DFT results

| Formula | Method | Remark | Activation enthalpy at 298 K (from separated reactants, singlet path) [kJ/mol] |
|---|---|---|---|
| ligand redistribution MoF6(g) + BH3(g) → MoHF5(g) + BH2F(g) | CCSD(T)//ωB97X-D3(BJ) | not checked against measurements; its basis overbinds saddles with such heavy atoms, so the barrier is probably too low | 25.0 |
| gas-phase protolysis Si(CH3)3(N(CH3)2) + CH3OH → Si(CH3)3(OCH3) + HN(CH3)2 | ωB97M-V//ωB97X-D3(BJ) | this method missed its lab check on activation energies | 70.7 |